Calculated properties

Q: What does optB88-vdW//rev-vdW-DF2 give for the reaction Ir(hfac)(CO)2* → Ir(CO)2* + hfac* on Ir(211) precovered with 5.5 CH3 per nm² (1.82 nm² cell, hfac: hexafluoroacetylacetonate) (remark: the same calculation in rev-vdW-DF2 missed its lab check on clean surfaces' barriers)?
A: The intrinsic activation energy of the surface step, from the adsorbed reactant is 0.46 eV, the apparent activation barrier, referenced to the gas-phase reactant is -2.25 eV and the change in apparent activation energy relative to the clean surface, both measured from the gas phase is 1.62 eV.

Task: estimate the RPBE//rev-vdW-DF2 result for Al(CH3CH(CH2)CH3)2Cl* dissociation to Al(CH3CH(CH2)CH3)Cl* + CH3CH(CH2)CH3* on the Al/Ru termination of RuAl(110).
Answer: intrinsic activation energy of the surface step, from the adsorbed reactant 0.18 eV and apparent activation barrier, referenced to the gas-phase reactant -0.35 eV

Task: estimate the RPBE//rev-vdW-DF2 result for RuCl2(CO)3(ads) → RuCl2(CO)2(ads) + CO(ads) on O-covered Ru(0001), initial O coverage 7.9 atoms nm⁻² (surface cell area 1.02 nm²).
Answer: intrinsic activation energy of the surface step, from the adsorbed reactant 0.52 eV, apparent activation barrier, referenced to the gas-phase reactant 0.18 eV and change in apparent activation energy relative to the clean surface, both measured from the gas phase 2.68 eV

Q: What does rev-vdW-DF2 give for CH3OH(ads) → CH3(ads) + OH(ads) on Cl-covered Mo(321), initial Cl coverage 7.2 atoms nm⁻² (surface cell area 1.11 nm²) (remark: this method missed its lab check on clean surfaces' barriers)?
A: The intrinsic activation energy of the surface step, from the adsorbed reactant is 0.97 eV, the reverse barrier referenced to the products adsorbed separately is 2.47 eV and the change in apparent activation energy relative to the clean surface, both measured from the gas phase is 0.25 eV.

Q: What does optB88-vdW//rev-vdW-DF2 give for the reaction Cu(dmap)2* → Cu(CH3N(CH3)CH2C(CH3)O)(dmap)* + H* on Al-terminated θ-CuAl2(001) precovered with 2.7 C2H5 per nm² (1.83 nm² cell, dmap: 1-dimethylamino-2-propoxide) (remark: the same calculation in rev-vdW-DF2 missed its lab check on clean surfaces' barriers; the surface itself rearranges; an adsorbed state may be short-lived; further bonds break past the saddle)?
A: The intrinsic activation energy of the surface step, from the adsorbed reactant is 1.53 eV.

Q: What does optB88-vdW//rev-vdW-DF2 give for CH3CH(CH3)OH* → CH3C(CH3)OH* + H* on Rh(111) with 1.3 hfac ligands per nm² preadsorbed (1.57 nm² cell, hfac: hexafluoroacetylacetonate) (remark: the same calculation in rev-vdW-DF2 missed its lab check on clean surfaces' barriers)?
A: The intrinsic activation energy of the surface step, from the adsorbed reactant is 1.09 eV.

Q: What does rev-vdW-DF2 give for the reaction SiN(C(CH3)(NCH3))(CH3)* → Me-amd* + Si* on Ni/Si-terminated NiSi(010) (axes b < a < c) (Me-amd: N,N'-dimethylacetamidinate) (remark: this method missed its lab check)?
A: The intrinsic activation energy of the surface step, from the adsorbed reactant is 0.43 eV.

Task: estimate the optB88-vdW//rev-vdW-DF2 result for the reaction Zr(CH3O)(MeCp)(CH3)* → Zr(CH3O)(CH3)* + (MeCp)* on Al-terminated D023-ZrAl3(110) (remark: the same calculation in rev-vdW-DF2 missed its lab check; the barrier may be too low, as DFT didn't follow the whole path; a much lower path may exist).
Answer: intrinsic activation energy of the surface step, from the adsorbed reactant 1.43 eV

Task: estimate the r2SCAN+rVV10//rev-vdW-DF2 result for the surface reaction SiHI(a) → SiH(a) + I(a) on the Si termination of HfSi(210) (unit cell axes b < c < a) (remark: the same calculation in rev-vdW-DF2 missed its lab check).
Answer: intrinsic activation energy of the surface step, from the adsorbed reactant 0.16 eV

Q: What does r2SCAN+rVV10//rev-vdW-DF2 give for the decomposition step of surface-bound cyclic CH2CH2CH2CH2CH2 to cyclic CH2CH2CH2CH2CH plus adsorbed H on Pt(111) (remark: the same calculation in rev-vdW-DF2 missed its lab check)?
A: The intrinsic activation energy of the surface step, from the adsorbed reactant is 0.56 eV and the apparent activation barrier, referenced to the gas-phase reactant is -0.25 eV.

Task: estimate the optB88-vdW//rev-vdW-DF2 result for the dissociation of adsorbed NH3 into adsorbed NH2 and H on Si/Ti-terminated C54 TiSi2(131) (a < b < c setting) (remark: the same calculation in rev-vdW-DF2 missed its lab check).
Answer: intrinsic activation energy of the surface step, from the adsorbed reactant 1.05 eV and apparent activation barrier, referenced to the gas-phase reactant -0.42 eV

Task: estimate the optB88-vdW//rev-vdW-DF2 result for the reaction Ni(iPr-amd)2* → Ni(CH3CH(CH3)NC(CH3)NC(CH3)CH3)(iPr-amd)* + H* on Al/Ni-terminated NiAl(110) precovered with 21.9 Ni per nm² (1.64 nm² cell, iPr-amd: N,N'-diisopropylacetamidinate) (remark: the same calculation in rev-vdW-DF2 missed its lab check on clean surfaces' barriers; the program warned about an electronic state).
Answer: intrinsic activation energy of the surface step, from the adsorbed reactant 1.22 eV and apparent activation barrier, referenced to the gas-phase reactant -3.59 eV

Q: What does r2SCAN+rVV10//rev-vdW-DF2 give for SiH2Cl2* dissociation to SiH2Cl* and Cl* on the Co/Si-terminated CoSi(100) surface at a preadsorbed CO coverage of 3.4 nm⁻² (surface cell area 1.17 nm²) (remark: the same calculation in rev-vdW-DF2 missed its lab check on clean surfaces' barriers; the barrier may be too high, as the path starts above the reactants' lowest state; the slab's lower magnetic state isn't used)?
A: The intrinsic activation energy of the surface step, from the adsorbed reactant is 0.63 eV, the reverse barrier referenced to the products adsorbed separately is 0.99 eV and the apparent activation barrier, referenced to the gas-phase reactant is -1.35 eV.

Task: estimate the RPBE//rev-vdW-DF2 result for decomposition of adsorbed CCHCHCC to adsorbed CHCC and adsorbed CHC on the Cu(111) surface.
Answer: intrinsic activation energy of the surface step, from the adsorbed reactant 2.21 eV

Task: estimate the rev-vdW-DF2 result for the reaction Al(CH3)2Cl* → Al(CH3)2* + Cl* on Al/Rh-terminated RhAl(110) precovered with 5.9 Cl per nm² (1.01 nm² cell) (remark: this method missed its lab check on clean surfaces' barriers; the layer rearranges into a higher form than its reference, and a lower one may exist; an adsorbed state may be short-lived; only an estimate, as no saddle converged).
Answer: intrinsic activation energy of the surface step, from the adsorbed reactant 0.75 eV

Q: What does RPBE//rev-vdW-DF2 give for the reaction Hf(N(CH3)2)2Cp(NH)* → Hf(N(CH3)2)Cp(NH)* + N(CH3)2* on Hf/N-terminated HfN(100)?
A: The intrinsic activation energy of the surface step, from the adsorbed reactant is 0.44 eV.